Simulation summary

When Re at the coincidence boundary between Ru (0001) and trigonal α-quartz SiO₂ (0001) terminated by O (optimal segregation site, A = 0.82 nm² per solute, coincidence lattice of 13:4 surface meshes, azimuthal rotation 13.9°, SiO₂ strained by -0.9% and -0.9%) is calculated with r2SCAN (remark: an idealized interface, with no sites tried inside the SiO2), the r_min(Re–O) measured from the solute is 2.04 Å, the r_min(Re–Ru) measured from the solute is 2.55 Å, the r_min(Re–Si) measured from the solute is 2.77 Å, the atoms-in-molecules (AIM) charge of the Re solute atom is 0.83 e and the volume of the Voronoi polyhedron around the Re solute is 12.3 Å^3.